An O atom (bonded to C, and to 2 Hf of the surface) of intact adsorbed acetone on amorphous HfO2 surface at a coverage of 6.7 OH per nm² (coverage 0.84 per nm²) was studied in r2SCAN ΔSCF on r2SCAN+rVV10 geometries (remark: its lab check passed, but had no case like this; one small patch, and a learned potential made the glass; a bond of the surface opens), where its O 1s BE (vs. E_vac of the adsorbate-free surface, one-point calibration to experiment) equals 535.80 eV, its O 1s binding energy shift relative to the substrate peak equals 1.45 eV, its initial-state term of ΔE_B(O 1s) relative to the substrate line equals 0.80 eV and its final-state contribution to the O 1s core-level shift relative to the substrate peak equals 0.65 eV. An O atom (in a molecule with no bond to the surface; bonded to C and Si; one of 2 alike) of intact adsorbed (3-aminopropyl)triethoxysilane on amorphous SiO2 surface at a coverage of 4.1 OH per nm² (coverage 0.69 per nm²) was studied in PBEsol ΔSCF on r2SCAN+rVV10 geometries (remark: its lab check passed, but had no case like this; one small patch, and a learned potential made the glass; the surface is metastable, as it has a lower form), where its O 1s BE (vs. E_vac of the adsorbate-free surface, one-point calibration to experiment) equals 537.77 eV and its O 1s binding energy shift relative to the substrate peak equals -0.39 eV.